Calculated properties

## Sn2S3Se (Cm), Cm order with 42% unlike pairs
LDA results
configurational energy relative to the ordered Cm structure containing 38% unlike pairs: -0.757 meV/atom